Computed values

PBEsol gives Si3C (R3m) (at p = 10 GPa) a near-Fermi-level density of states (DOS, window half-width ≈ 0.2 eV) of 0.241 states/eV per atom and a Fermi velocity averaged over the Fermi surface of 9.315 10⁵ m/s. PET-OMAD-S+D3(BJ) (machine-learned potential) gives CuAu-ordered Ga2AsSb (P-4m2) an E_f of -0.1 eV/atom.